First-principles data

## a-SiO₂ with a surface OH coverage of 4.1 per nm², reaction Mo(CO)6 → Mo(CO)5* + CO at a full inhibitor layer of butyltrihydroxysilane (bound by Si(nBu)(OH)3 + H* → SiC4H11O2* + H2O; 2.8 per nm²), less one molecule per cell,, 1.45 nm² cell
HSE06-D3(BJ)//r2SCAN+rVV10 results
remark: not checked against measurements; an unconfirmed saddle; one patch of a glass that a learned potential made; the slab has a lower form
TS energy relative to separated reactants: 0.51 eV
reaction barrier from the adsorbed state: 1.35 eV
ΔE‡ shift of the TS level by the inhibitor (inhibited − uninhibited, best site on each): 0.26 eV

## clean W(110) surface, reaction SiH(NMe2)3 → SiH(NMe2)2* + NMe2* (SiH(NMe2)3 = tris(dimethylamino)silane) at a full inhibitor layer of (dimethylamino)trimethylsilane (bound by SiMe3(NMe2) → SiC5H14N* + ½ H2; 2.0 per nm²), 1.48 nm² cell
r2SCAN+rVV10 results
remark: not checked against measurements; an unconfirmed saddle; other bonds change too; the inhibitors move aside, over an unknown barrier
TS energy relative to separated reactants: 0.62 eV
reaction barrier from the adsorbed state: 1.24 eV
ΔE‡ shift of the TS level by the inhibitor (inhibited − uninhibited, best site on each): 2.70 eV

## clean Ru(0001) surface, reaction HfCp(NMe2)3 → C11H22HfN3* + H* (by C-H scission; HfCp(NMe2)3 = (cyclopentadienyl)tris(dimethylamido)hafnium) at a full inhibitor layer of C6H6 (bound by C6H6 → C6H6*; 2.5 per nm²), less one molecule per cell,, 1.57 nm² cell
rev-vdW-DF2//r2SCAN+rVV10 results
remark: not checked against measurements; an unconfirmed saddle; the inhibitors move aside, over an unknown barrier
TS energy relative to separated reactants: -0.57 eV
reaction barrier from the adsorbed state: 0.77 eV
ΔE‡ shift of the TS level by the inhibitor (inhibited − uninhibited, best site on each): 1.77 eV

## bare (100) face of TiN, reaction Ru(PhEt)(Et-chd) → Ru(PhEt)* + Et-chd* (Ru(PhEt)(Et-chd) = (1-ethyl-1,4-cyclohexadiene)(ethylbenzene)ruthenium) at a full inhibitor layer of 3-hexyne (bound by hexyne → C6H9* + ½ H2; 2.8 per nm²), 1.78 nm² cell
optB88-vdW//r2SCAN+rVV10 results
remark: not checked against measurements; from a constrained structure, not a true saddle
TS energy relative to separated reactants: 3.19 eV
reaction barrier from the adsorbed state: 4.25 eV
ΔE‡ shift of the TS level by the inhibitor (inhibited − uninhibited, best site on each): 3.21 eV

## amorphous Al2O3 with 7.2 OH per nm², reaction O-[C3H9Si]* + MoO2Cl2 → O-MoOCl2(O[C3H9Si])* at a full inhibitor layer of chlorotrimethylsilane (bound by SiMe3Cl + H* → SiC3H9* + HCl; 2.7 per nm²), 1.11 nm² cell
HSE06-D3(BJ)//r2SCAN+rVV10 results
remark: not checked against measurements; one patch of a glass that a learned potential made; the slab has a lower form
TS energy relative to separated reactants: 0.80 eV
reaction barrier from the adsorbed state: 1.53 eV
adsorbed-product state energy with respect to the isolated reactants: -0.59 eV

## amorphous Si3N4 with 4.3 NH2 and 4.3 NH per nm², reaction WF6 → WF5* + F* at a full inhibitor layer of acetylacetone (enol) (bound by Hacac + NH2* → C5H7O2* + NH3; 3.4 per nm²), 1.16 nm² cell
HSE06-D3(BJ)//r2SCAN+rVV10 results
remark: not checked against measurements; from a constrained structure, not a true saddle; its edge-sharing tetrahedra may be unusually reactive; one patch of a glass that a learned potential made; the slab has a lower form
TS energy relative to separated reactants: 1.35 eV
reaction barrier from the adsorbed state: 1.69 eV
ΔE‡ shift of the TS level by the inhibitor (inhibited − uninhibited, best site on each): 1.84 eV

## a-HfO₂ with a surface OH coverage of 6.7 per nm², reaction O-H* + HfCp2Me2 → O-Hf(C5H5)Me2* + CpH (HfCp2Me2 = bis(cyclopentadienyl)dimethylhafnium) at a full inhibitor layer of (dimethylamino)trimethylsilane (bound by SiMe3(NMe2) + H* → SiC3H9* + C2H7N; 2.5 per nm²), less one molecule per cell,, 1.19 nm² cell
HSE06-D3(BJ)//r2SCAN+rVV10 results
remark: not checked against measurements; from a constrained structure, not a true saddle; one patch of a glass that a learned potential made
TS energy relative to separated reactants: 1.27 eV
reaction barrier from the adsorbed state: 2.55 eV
ΔE‡ shift of the TS level by the inhibitor (inhibited − uninhibited, best site on each): 1.40 eV

## a-Ta₂O₅ with a surface OH coverage of 4.7 per nm², reaction O-[C5H13O2Si]* + HfCl4 → O-HfCl3* + [C5H13O2Si]Cl at a full inhibitor layer of trimethoxy(propyl)silane (bound by Si(nPr)(OMe)3 + H* → SiC5H13O2* + CH4O; 1.6 per nm²), 1.27 nm² cell
rev-vdW-DF2//r2SCAN+rVV10 results
remark: not checked against measurements; one patch of a glass that a learned potential made; the slab has a lower form
TS energy relative to separated reactants: 0.67 eV
reaction barrier from the adsorbed state: 1.93 eV
adsorbed-product state energy with respect to the isolated reactants: -0.43 eV
E(separated products) − E(separated reactants): 0.65 eV